DFT results

With DFT-r2SCAN, we obtain for the (10-14) facet of Er2InTe in R-3m, rhombohedral a work function of 3.79 eV.
Calculations on Mn3Fe in Immm, orthorhombic with DFT-r2SCAN yield a bulk modulus of 91 GPa.
Calculations on the (001) surface of Cu14ZnIn in P4/mmm with DFT-r2SCAN yield an adsorption energy of whole NH3 in r2SCAN of -0.53 eV.
Calculations on CsHgScTe3 in Cmcm with r2SCAN+rVV10 yield a shear modulus of 16 GPa and a Young's modulus of 39 GPa.